1. SrBi2TiO6 (space group R3): r2SCAN meta-GGA mean Bader basin volume (Sr) 16.3 Å³, mean Bader basin volume (Bi) 19.5 Å³, mean Bader basin volume (Ti) 7.4 Å³, mean Bader basin volume (O) 14.4 Å³
2. Y5ZnGa2 (space group #140): r2SCAN meta-GGA mean Bader basin volume (Y) 20.4 Å³, mean Bader basin volume (Zn) 42.0 Å³, mean Bader basin volume (Ga) 32.4 Å³
3. Nb5W4Mn (space group P4/mmm): r2SCAN meta-GGA mean Bader basin volume (Nb) 14.7 Å³, mean Bader basin volume (W) 19.3 Å³, mean Bader basin volume (Mn) 15.0 Å³
4. SrNi3Ir2 (space group #63): r2SCAN meta-GGA mean Bader basin volume (Sr) 18.4 Å³, mean Bader basin volume (Ni) 13.9 Å³, mean Bader basin volume (Ir) 20.4 Å³
5. Y4GaSbTe2 (space group #10): r²SCAN+rVV10 mean Bader basin volume (Y) 17.1 Å³, mean Bader basin volume (Ga) 36.5 Å³, mean Bader basin volume (Sb) 40.9 Å³, mean Bader basin volume (Te) 41.3 Å³
6. Sc3Hf2Si4 (space group P41212): r2SCAN meta-GGA mean Bader basin volume (Sc) 11.7 Å³, mean Bader basin volume (Hf) 15.6 Å³, mean Bader basin volume (Si) 24.9 Å³
7. K2AuTaS4 (space group #70): r²SCAN+rVV10 mean Bader basin volume (K) 21.9 Å³, mean Bader basin volume (Au) 25.4 Å³, mean Bader basin volume (Ta) 13.8 Å³, mean Bader basin volume (S) 32.5 Å³
8. PbYbF6 (space group C2/m): r2SCAN meta-GGA mean Bader basin volume (Pb) 18.0 Å³, mean Bader basin volume (Yb) 12.6 Å³, mean Bader basin volume (F) 17.9 Å³
9. Fe2AuAl3 (space group #123): r2SCAN meta-GGA mean Bader basin volume (Fe) 18.5 Å³, mean Bader basin volume (Au) 22.9 Å³, mean Bader basin volume (Al) 6.7 Å³
10. MgRhF6 (space group R-3): r2SCAN meta-GGA mean Bader basin volume (Mg) 4.5 Å³, mean Bader basin volume (Rh) 10.3 Å³, mean Bader basin volume (F) 13.8 Å³
11. MoO3 (space group R3c): r2SCAN meta-GGA mean Bader basin volume (Mo) 9.0 Å³, mean Bader basin volume (O) 14.7 Å³
12. LaAu3Al3 (space group #59): r2SCAN meta-GGA mean Bader basin volume (La) 21.6 Å³, mean Bader basin volume (Au) 29.6 Å³, mean Bader basin volume (Al) 8.6 Å³
13. Li4SrCu3F12 (space group #204): r²SCAN+U mean Bader basin volume (Li) 2.7 Å³, mean Bader basin volume (Sr) 15.0 Å³, mean Bader basin volume (Cu) 9.9 Å³, mean Bader basin volume (F) 12.3 Å³
14. GeSe2F5 (space group #12): r²SCAN+rVV10 mean Bader basin volume (Ge) 5.3 Å³, mean Bader basin volume (Se) 25.0 Å³, mean Bader basin volume (F) 14.3 Å³
15. Ti2CuZn8 (space group #12): r2SCAN meta-GGA mean Bader basin volume (Ti) 12.0 Å³, mean Bader basin volume (Cu) 13.4 Å³, mean Bader basin volume (Zn) 15.0 Å³
16. GdPtAs (space group P63/mmc): r2SCAN meta-GGA mean Bader basin volume (Gd) 16.8 Å³, mean Bader basin volume (Pt) 23.8 Å³, mean Bader basin volume (As) 21.2 Å³